Simulation summary

## GaAl7P8 (P-42m), Hg substituting for Al (site 2 of 4), 1 in 14
r²SCAN results
substitution energy: 2.70 eV

## Pb7STe6 (P-1), neutral Pb-on-Te antisite (site 2 of 3), supercell size: 28 atoms
HSE results
calculated width of the largest electronic gap close to EF: 0.246 eV
calculated energy gap between occupied and unoccupied states: 0.000 eV

## Ag3TiZn12 (P4/mmm), Al incorporated on the Zn sublattice (site 2 of 5), 8.33% Al doping
MS0 results
density of states N(E) averaged over approximately EF ± 0.4 eV: 0.359 states/eV per atom

## Hf2OZr2 (P4/mmm)
GGA-PBEsol results
density of states N(E) averaged over approximately EF ± 0.4 eV: 0.795 states/eV per atom

## Cl3FK2V (Immm)
LDA+U results
remark: not the ground state; doubtful
electron effective mass: 1.00 m0

## Ga3GePd4Y2 (P-4m2), neutral Pd-on-Ga antisite (4-fold site), 30-atom supercell, elemental reference states
PET-OMat-S (machine-learned potential) results
E_form: 0.27 eV

## Mo4S4Se6W, Sb incorporated on the Se sublattice (site 1 of 6) in a sheet, 1/12 substitution
GGA-PBEsol results
remark: doubtful
total spin moment ms of the cell: 0.993 Bohr magnetons

## Y3PdZn3Ge2 (P-62m), (10-10) surface, 17.8 Å film
GGA-PBEsol results
work function φ: 3.11 eV

## Cu3S8Ti3 (R-3m), neutral Cu vacancy (4-fold site), supercell size: 28 atoms
r²SCAN results
density of states N(E) averaged over approximately EF ± 0.4 eV: 0.361 states/eV per atom

## Ag4GeMg2Se8Sn (C2)
GGA-PBEsol results
median of the energy distribution of optical transitions: 3.536 eV
E_mix (ref. MgAg2GeSe4 and MgAg2SnSe4, both I-4): 2.332 meV per atom

## Ga2AlAs3 (R3), neutral Al vacancy (site 1 of 2), 48-atom cell, from the pure elements
HSE results
remark: doubtful: it includes the strain energy of another functional's geometry
E_form: 4.85 eV

## CoMn6Pt (P4/mmm), Fe incorporated on the Co sublattice, 1/4 substitution
GGA-PBEsol results
remark: doubtful
substitution energy: 0.23 eV

## half-Heusler LiMgN, (110) facet, 8.8 Å slab
GGA-PBEsol results
E_vac − E_VBM: 4.11 eV

## La4O4Sb3 (C2), neutral Sb vacancy (8-fold site), supercell size: 33 atoms
r²SCAN results
remark: doubtful: the average over energy may be far from the value at the Fermi level itself, and can even change the other way
density of states N(E) averaged over approximately EF ± 0.4 eV: 0.142 states/eV per atom

## TiPt4S3Se7 (P3m1), neutral Se-on-Pt antisite (site 1 of 4), 45-atom cell, from the pure elements
r2SCAN+D3(BJ) results
E_form: 1.90 eV

## FeK2RuS6 (R3m)
r²SCAN results
Debye temperature derived from elastic moduli: 270.5 K

## AgAuMgY (F-43m), (110) facet, 9.7 Å slab
HSE12+SOC results
remark: doubtful
density of states N(E) averaged over approximately EF ± 0.2 eV: 0.531 states/eV per atom

## BaSiSr (Pnma), (100) facet, 12.6 Å slab
BLYP results
work function φ: 1.69 eV

## CaIn2Pd (Cmcm), (001) facet, 7.7 Å slab
vdW-DF3-opt1 results
work function φ: 4.00 eV

## InNiY2 (P4/mmm), (110) facet, 7.2 Å slab
HSE results
density of states N(E) averaged over approximately EF ± 0.2 eV: 0.677 states/eV per atom

## Al3FeZr2 (R-3m), Sc incorporated on the Zr sublattice, 1/8 substitution
r²SCAN results
remark: doubtful
total spin moment ms of the cell: 6.511 Bohr magnetons

## alpha-La2O9W2, Hf incorporated on the La sublattice (site 2 of 2), 1/4 substitution
r2SCAN+D3(BJ) results
total spin moment ms of the cell: 1 Bohr magnetons

## Ga2Ni5Si (I4/mmm), (100) facet, 5.4 Å slab
SevenNet-0 (machine-learned potential) results
surface formation energy: 1.36 J m-2

## Ga4AlP3As2 (R3m), (11-20) surface, 5.9 Å film
GGA-PBEsol results
E_vac − E_VBM: 5.31 eV

## S6Sc5Y (C2/m)
GGA-PBEsol results
E_form: -2.03 eV per atom

## CuTeY2 (P2_1/m), Co incorporated on the Cu sublattice, 1/8 substitution
BLYP results
density of states N(E) averaged over approximately EF ± 0.4 eV: 0.728 states/eV per atom

## BLaNPt (P4/nmm)
PET-OMAD-S (machine-learned potential) results
E_form: -1.10 eV per atom

## PtCoGe (P3m1)
r²SCAN results
remark: doubtful: it relaxed to a cell whose proportions differ from the given one's by over 8%
E_form: -0.13 eV per atom

## Nb2O6Ta (P4_2/mnm), (100) facet, 9.8 Å slab
r²SCAN results
surface formation energy: 1.09 J m-2

## S4Sb6Te5 (Cm), two-dimensional (2D) nanosheet, 1-layer
LDA results
electron effective mass: 0.13 m0

## Au6Cu5In (P2/m), (001) facet, 19.9 Å slab
r2SCAN+rVV10 results
density of states N(E) averaged over approximately EF ± 0.2 eV: 0.298 states/eV per atom

## AsF6K (R-3m), (11-20) facet, 15.0 Å slab
GGA-PBEsol results
surface formation energy: 0.07 J m-2